## MgTi$_{5}$ intermetallic in #187, (11-20) surface, 8.8 Å slab
HSE06 hybrid DFT results
density of states within about 0.2 eV of the Fermi level: 0.549 states/eV per atom

## fluorite-type CoSi$_{2}$ in #225, indium dopant on a cobalt site ($\mathrm{In_{Co}}$), substituted fraction x = 1/16
r2SCAN+rVV10 results
substitution energy: 3.83 eV

## CoNi$_{3}$Cu$_{2}$Al$_{6}$ intermetallic in #38, neutral missing copper atom ($\mathrm{V_{Cu}}$) (14-fold site), supercell size: 24 atoms
HSE12 results
density of states within about 0.4 eV of the Fermi level: 0.247 states/eV per atom

## calcium silver fluoride CaAgF$_{4}$ in #88, (110) surface, 8.1 Å slab
OFR2 results
remark: doubtful: the cells may differ in a second way, such as a distortion that only some of them made, so their differences needn't come from the stated change
calculated smallest direct gap: 0.437 eV

## NbNiAl2 in I-4m2, Cd substituting for Al (site 2 of 2), 10% Cd
DFT (PBEsol) results
density of states within about 0.4 eV of the Fermi level: 0.758 states/eV per atom

## barium palladium antimonide BaPdSb$_{2}$ in #11, neutral missing palladium atom ($\mathrm{V_{Pd}}$), supercell size: 32 atoms
r2SCAN+SOC results
density of states within about 0.4 eV of the Fermi level: 0.382 states/eV per atom

## (11-20) Cd$_{2}$HgSSe$_{2}$ surface in #156, 8.5 Å slab
vdW-DF-cx results
remark: doubtful: it includes the strain energy of another functional's geometry
surface energy: 0.38 J/m2

## Pd$_{9}$Sn$_{2}$Bi intermetallic in #123, neutral tin antisite on the palladium site ($\mathrm{Sn_{Pd}}$) (site 3 of 4), supercell size: 24 atoms
r2SCAN meta-GGA results
mean outward shift of the defect site's first shell of neighbours: -0.007 Å
largest shift of a host atom: 0.028 Å

## (001) Sc$_{3}$SiSe surface in #11, 15.1 Å slab
HSE06 hybrid DFT results
work function: 3.13 eV

## Rh$_{2}$NiGa$_{3}$ intermetallic in #123
MACE-MPA-0 (machine-learned potential) results
shear modulus (Hill average): 51.74 GPa
Young's modulus (Hill average): 141.1 GPa
elastic constant C11: 219.7 GPa
elastic constant C12: 152.7 GPa
elastic constant C13: 146.9 GPa
elastic constant C33: 219.4 GPa

## NaTl2CrCl6 in P-3m1, (11-20) surface, 13.8 Å film
r2SCAN+rVV10 results
largest spin moment on one atom: 2.813 μB

## chalcopyrite AgInS$_{2}$ in #122, vanadium dopant on a silver site, x_V = 25%
r2SCAN meta-GGA results
remark: doubtful: the moment doesn't fit the electron count, so bands are partly filled on this k-mesh
net spin moment of the cell: 3.625 μB
largest spin moment on one atom: 2.587 μB

## ScCoFeGe2 in I-4m2
DFT (PBEsol) results
bulk modulus: 152 GPa

## La$_{3}$Fe$_{2}$B$_{2}$N$_{3}$ in #139
DFT-LDA results
magnetic moment: 0.30 μB/atom

## copper tin chloride Cu$_{2}$SnCl$_{6}$, neutral missing copper atom ($\mathrm{V_{Cu}}$) in a sheet, 36-atom supercell, elemental reference states
vdW-DF2 results
remark: doubtful: it includes the strain energy of another functional's geometry
formation energy: 0.74 eV

## Ti$_{6}$Ni$_{7}$ intermetallic in #166, (10-11) surface, 4.0 Å slab
r2SCAN meta-GGA results
density of states within about 0.2 eV of the Fermi level: 1.339 states/eV per atom

## cesium rhenium fluoride CsReF$_{6}$ in #148, (11-20) surface, 12.1 Å slab
HISS results
largest spin moment on one atom: 1.178 μB

## hafnium palladium silicide HfPdSi in #11, neutral missing silicon atom ($\mathrm{V_{Si}}$) (next to 6 Hf and 3 Pd), supercell size: 36 atoms
DFT (PBEsol) results
density of states within about 0.4 eV of the Fermi level: 0.382 states/eV per atom

## 2H-YCuO$_{2}$ in #194
HSE06 hybrid DFT results
calculated widest gap near the Fermi level: 3.963 eV
calculated gap between filled and empty levels: 3.963 eV
expt.: YCuO2 (phase not stated): optical gap = 3.5 eV

## Fe3Ir8 in C2/m, (100) surface, 8.1 Å film
HISS results
remark: doubtful
work function: 4.88 eV

## scandium bismuth aluminum oxide ScBi$_{2}$AlO$_{6}$ in #14, (010) surface, 5.6 Å slab
HISS results
calculated band gap: 3.69 eV

## V4N2PAs in P-6m2
HSE06 hybrid DFT results
density of states within about 0.4 eV of the Fermi level: 0.498 states/eV per atom

## W$_{2}$CoPt intermetallic in #139, (100) surface, 3.8 Å slab
HSE06 hybrid DFT results
work function: 4.76 eV

## TiGa$_{6}$ intermetallic in #194, neutral gallium antisite on the titanium site ($\mathrm{Ga_{Ti}}$), Ga-rich limit, 28-atom supercell
DFT (PBEsol) results
formation energy: 0.97 eV